Calculated properties

## Sc4PtAu2Zn (space group R-3m), (11-20) surface, 7.0 Å film
r²SCAN results
average DOS within approximately ±0.2 eV of the Fermi level: 0.811 states/eV per atom

## Zn<sub>8</sub>S<sub>5</sub>SeTe<sub>2</sub> (space group P3m1), neutral antisite Se on the S sublattice (SeS) (site 2 of 5), 48-atom cell
HSE results
computed widest band gap in the vicinity of the Fermi level: 1.286 eV
computed energy gap between occupied and unoccupied states: 1.286 eV

## CsRbV2N4 (space group F-43m)
HSE results
average electron effective mass: 0.28 m0

## Sc<sub>5</sub>ZrIn<sub>4</sub> (110) (space group P4/mmm), 7.0 Å film
vdW-DF3-opt1 results
computed band gap E<sub>g</sub>: 0.00 eV

## Au<sub>4</sub>Ag<sub>3</sub>Al (space group P4/mmm), neutral Au vacancy (VAu) (13-fold site), 32-atom cell, from the pure elements
r²SCAN+D4 results
formation energy E<sub>f</sub>: 0.81 eV

## cubic perovskite strontium nickelate, substitutional Zn impurity at the Ni site (ZnNi), 1 in 8
AM05 results
remark: doubtful
average DOS within approximately ±0.4 eV of the Fermi level: 1.035 states/eV per atom
DOS spin polarization near E<sub>F</sub>: -39.67 %
total spin magnetic moment of the cell: 7.259 μ_B
maximum atom-resolved spin moment: 0.365 μ_B

## zircon (ZrSiO<sub>4</sub>), substitutional Be impurity at the Si site (BeSi), 12.5% Be
HISS results
computed widest band gap in the vicinity of the Fermi level: 4.842 eV
computed energy gap between occupied and unoccupied states: 0.767 eV
total spin magnetic moment of the cell: 2 μ_B
maximum atom-resolved spin moment: 0.406 μ_B
expt.: undoped ZrSiO4 (body-centred tetragonal, I41/amd): band gap 6.5 eV (approximate experimental value)

## Cs2PdS2 (space group Immm)
PBE0 results
computed widest band gap in the vicinity of the Fermi level: 2.993 eV
computed energy gap between occupied and unoccupied states: 2.993 eV

## Ti3TaMo8 (space group Immm), (001) surface, 14.3 Å film
SG4 results
workfunction: 4.11 eV

## SnTe2 (space group P-3m1)
DFT-LDA results
average DOS within approximately ±0.4 eV of the Fermi level: 0.534 states/eV per atom

## vanadium digermanide (11-20) (space group P6<sub>2</sub>22), 4.0 Å film
GGA-PBEsol results
workfunction: 4.55 eV

## Tl2ZnSnSe4 (space group I-42m), (100) surface, 8.0 Å film
r²SCAN results
surface energy γ: 0.20 J m⁻²

## La2CrAl3 (space group P63/mmc)
N12 results
average DOS within approximately ±0.4 eV of the Fermi level: 0.801 states/eV per atom
DOS spin polarization near E<sub>F</sub>: -7.71 %
maximum atom-resolved spin moment: 2.752 μ_B

## Ti<sub>6</sub>MoCu (100) (space group I4/mmm), 4.3 Å film
HSE results
workfunction: 4.10 eV

## Cd<sub>2</sub>MgS<sub>3</sub> (space group Cc)
TM results
remark: doubtful: it includes the strain energy of another functional's geometry
formation energy per atom: -0.89 eV/atom

## LaNiAuSn<sub>2</sub> (space group Cmme), substitutional Bi impurity at the Sn site (BiSn) (5-fold site), 1 in 12
SG4 results
remark: doubtful: it includes the strain energy of another functional's geometry
substitution energy E<sub>sub</sub>: 0.56 eV

## HgZn<sub>2</sub>SSe<sub>2</sub> (space group I-4m2), neutral antisite Hg on the Se sublattice (HgSe), 30-atom cell
HSE12 results
computed widest band gap in the vicinity of the Fermi level: 1.180 eV
computed energy gap between occupied and unoccupied states: 1.180 eV

## RbMgMnCl<sub>6</sub> (100) (space group C2), 9.8 Å film
HSE results
CBM depth below vacuum: 6.13 eV

## NiSn<sub>6</sub>Bi (space group C2/m)
HSE results
computed band gap E<sub>g</sub>: 0.00 eV

## TaPd<sub>2</sub> (space group Fmmm)
GGA-PBEsol results
remark: doubtful: it relaxed to a cell whose proportions differ from the given one's by over 8%
K<sub>0</sub>: 232 GPa

## K<sub>4</sub>W<sub>2</sub>OCl<sub>10</sub> (space group I4/mmm), neutral Cl vacancy (VCl) (3-fold site), 34-atom cell, from the pure elements
GGA-PBEsol results
formation energy E<sub>f</sub>: 2.83 eV

## BaCuAs (space group P6<sub>3</sub>/mmc), neutral antisite As on the Cu sublattice (AsCu), 24-atom cell, from the pure elements
r²SCAN+SOC results
remark: doubtful: it includes the strain energy of another functional's geometry
formation energy E<sub>f</sub>: 0.01 eV

## CaMgPd<sub>2</sub>Si<sub>2</sub> (space group P-3m1), substitutional Au impurity at the Pd site (AuPd), 1 in 18
r²SCAN results
average DOS within approximately ±0.4 eV of the Fermi level: 0.389 states/eV per atom

## V<sub>5</sub>Si (010) (space group Cmmm), 12.2 Å film
HSE12s results
workfunction: 4.91 eV